{"compound": "V2C", "space_group": "No. 164", "method": "TPSS", "density of states within about 0.2 eV of the Fermi level [states/eV per atom]": 0.481}
{"compound": "V", "space_group": "No. 223", "method": "HSE12s", "density of states within about 0.2 eV of the Fermi level [states/eV per atom]": 0.459}
{"compound": "hexagonal WN", "space_group": "No. 187", "system": "+4.5% [0001] uniaxial strain", "method": "optB88-vdW", "density of states within about 0.2 eV of the Fermi level [states/eV per atom]": 0.560, "mean Fermi velocity [10⁵ m/s]": 6.786, "energy relative to the unstrained cell [meV/atom]": 31.11, "uniaxial stress, positive in tension [GPa]": 22.60}
{"compound": "Ca2SnN2", "space_group": "No. 12", "system": "in the unit cell of Ca2FeN2", "method": "HSE06", "remark": "doubtful: the average over energy may be far from the value at the Fermi level itself, and can even change the other way", "density of states within about 0.2 eV of the Fermi level [states/eV per atom]": 0.033}
{"compound": "In3GaBSb5", "space_group": "No. 160", "system": "-2% [0001] uniaxial strain", "method": "PBEsol", "density of states within about 0.2 eV of the Fermi level [states/eV per atom]": 0.096, "energy relative to the unstrained cell [meV/atom]": 3.413, "uniaxial stress, positive in tension [GPa]": -1.761}
{"compound": "Zr2Ti4FeAs2", "space_group": "No. 38", "method": "PBEsol", "density of states within about 0.2 eV of the Fermi level [states/eV per atom]": 0.960}
{"compound": "SrLa2Cu3Ag3", "space_group": "No. 189", "system": "+0.8% [11-20] uniaxial strain", "method": "TASK", "density of states within about 0.2 eV of the Fermi level [states/eV per atom]": 0.568}
{"compound": "LaYTi2O6", "space_group": "No. 123", "system": "in the unit cell of LaYSc2O6", "method": "r2SCAN", "density of states within about 0.2 eV of the Fermi level [states/eV per atom]": 0.482}
{"compound": "Zr2GeP3", "space_group": "P-4m2", "system": "on the lattice of Zr2GeAs3", "method": "r2SCAN", "density of states within about 0.2 eV of the Fermi level [states/eV per atom]": 0.334}
{"compound": "MgCdHg4P4", "space_group": "No. 12", "method": "r2SCAN", "remark": "doubtful: the average over energy may be far from the value at the Fermi level itself, and can even change the other way", "density of states within about 0.2 eV of the Fermi level [states/eV per atom]": 0.139}
{"compound": "In2HfC", "space_group": "No. 194", "method": "r2SCAN+SOC", "density of states within about 0.2 eV of the Fermi level [states/eV per atom]": 0.816}
{"compound": "LuAgP2", "space_group": "No. 129", "method": "HISS", "density of states within about 0.2 eV of the Fermi level [states/eV per atom]": 0.138}